compound & space group & theory & remark & configurational energy (F4̄3m ordering taken as zero) [meV per atom] \\
\hline
AgSnBi & No. 215 & r2SCAN+SOC & doubtful: it includes the strain energy of another functional's geometry & -3.711 \\